We ran DFT (PBEsol) on polar orthorhombic (Pca21) HfO2 with Al on 6.25% of the cation sites and compensating vacancies on 1.56% of the O sites, with the dopants filling adjacent cation planes in turn, normal to the polar phase's c axis (stress-free, Hf30Al2O63 cell, uniform polarization reversal with oxygen crossing the cation planes, through Pbcm) (remark: not checked against measurements) and found that its energy barrier for polarization reversal is 139.5 meV per formula unit, its energy of the polarization-reversed state with respect to the starting state, for a fixed dopant arrangement is -0.1 meV per formula unit and its spontaneous polarisation along c, taken as half the switched charge is 69.6 μC/cm2.

When fluorine incorporated in place of oxygen in an amorphous oxide of In, Ga and Zn in the atomic ratio 1:3:2 (in place of an O atom that had three Ga neighbors at 1.85, 1.87 and 1.89 Å, Fermi level at the bottom of the conduction band, with 1/2 F2 and 1/2 O2 as references) is calculated with DD-PBE0 (remark: a learned potential made the glass; not checked against measurements; one site in one model), the defect formation energy E^f[X^q] for q = +1 is 1.62 eV.

We ran transition-state theory on r2SCAN+rVV10 on MoO2Cl2 adsorbed on a full inhibitor layer of benzotriazole (bound by benzotriazole + OH* → C6H4N3* + H2O; 3.6 per nm²) on amorphous Al2O3 with 7.2 OH/nm² (1.11 nm² surface unit cell) (remark: not checked against measurements; one patch of a glass that a learned potential made; the slab has a lower form; with estimated vibrations) and found that its log10 k_des (k_des in s⁻¹) for desorption of the intact molecule at 250 °C is 13.0.

When the gas-phase dissociation Rh(C5Me5) → Rh + C5Me5 is calculated with ωB97M-V//ωB97X-D3(BJ) (remark: not checked against measurements; a ground state's spin is unsure; an atom's spin-orbit lowering may be too small), the BDE at 0 K is 3.06 eV.

We ran DFT (r2SCAN) on F_i in an amorphous-Al2O3 stack bounded by W(110) electrodes, with 6.2 more O atoms per nm² (1.8 Å from the terminating plane of the electrode at interface 1, density per area 8.8×10¹³ cm⁻²) (remark: one site in one model; only its sign was checked against measurements) and found that its Δφbn (positive if EWF rises) is 0.23 eV.

When r-TiO2 (rutile phase) (50% of the full epitaxial strain for a MoO2 substrate applied to a (111) film, C2/c symmetry, ideal rutile axes ordered a ≤ b) is calculated with PBEsol on r2SCAN+rVV10 geometries (remark: not checked against measurements), the mean Z*aa(Ti) is 5.82 e, the average Born effective charge of Ti along the b axis is 5.82 e, the mean titanium Born dynamical charge along c is 7.49 e, the mean Z*aa(O) is -2.91 e, the average Born effective charge of O along the b axis is -2.91 e and the mean oxygen Born dynamical charge along c is -3.74 e.

When the gas-phase dissociative ionization e⁻ + guan → (CH3)2NCNCH(CH3)2⁺ + NiPr + 2 e⁻ (parent molecule: the neutral radical of the N,N'-diisopropyl-2-dimethylamidoguanidinato ligand) is calculated with B2GP-PLYP-D3(BJ)//ωB97X-D3(BJ) (remark: not checked against measurements), the thermochemical threshold at 0 K is 8.42 eV.

When the reaction cyclo[C(CH2CH3)CH2CH2CHCH]* → EtCpH* + H* on Mo(110) (EtCpH: 1-ethylcyclopentadiene) is calculated with RPBE//rev-vdW-DF2 (remark: not checked against measurements), the reaction energy relative to isolated adsorbed species, without coadsorbate interactions is -0.52 eV.

When a B_i center in 4H-SiC (4H polytype, charge +2, spin 1/2, about C3v symmetry, nucleus: C with 4 Si at 1.87 to 1.90 Å, 4.49 Å from the atom with the most spin, mean of 3 alike) is calculated with hybrid DFT (HSE06), the smallest-magnitude principal value of the ¹³C hyperfine tensor is 9.37 MHz, the ¹³C hyperfine principal value A2 (intermediate in magnitude) is 9.46 MHz, the largest-magnitude principal component of the carbon-13 HFC tensor is 12.4 MHz and the core contribution to A_iso(¹³C) is -0.80 MHz.

When gaseous MoO(NH2) (name: amidooxomolybdenum) is calculated with binary-encounter-Bethe (BEB) theory on Hartree-Fock orbitals with an ωB97M-V threshold (remark: not checked against measurements; Hartree-Fock's electronic state may differ from DFT's), the maximum total EI cross section is 8.53 Å² and the electron energy at which the ionization cross section peaks is 80 eV.

When F on O's site in amorphous In-Ga-Zn oxide (In:Ga:Zn = 5:1:3) (at an O site originally bonded to Ga at 1.79 Å, Zn at 1.88 Å, In at 2.10 Å) is calculated with DFT (r2SCAN) (remark: a learned potential made the glass; not checked against measurements; one site in one model; in a larger cell the conduction band may take its electrons; includes a lasting rearrangement of the glass), the (−/+) level's depth below the conduction band minimum is -1.28 eV.

When a W_Ga center in rhombohedral ZnInGaO4 in R3m, No. 160 (ordered cell, defect charge +3, defect density 1e20 cm⁻³, scattering by free carriers not included) is calculated with r2SCAN + T-matrix and Boltzmann transport (remark: this method missed its lab check on dopants that give free carriers; the defect's scattering is probably a little low; the real, disordered material conducts heat much less well), the average phonon-defect scattering rate at 0.5 THz is 0.043 ns⁻¹, the average phonon-defect scattering rate at 1 THz is 0.78 ns⁻¹, the average phonon-defect scattering rate at 1.5 THz is 5.4 ns⁻¹, the average phonon-defect scattering rate at 2 THz is 36 ns⁻¹, the average phonon-defect scattering rate at 3 THz is 80 ns⁻¹ and the average phonon-defect scattering rate at 4 THz is 84 ns⁻¹.